First-principles data

formula; space group; case; theory; highest spin moment of any atom [μ_B]
monoclinic RbTiSe₂; C2/c, #15; (001) slab, film thickness 5.5 Å; HSE03; 0.830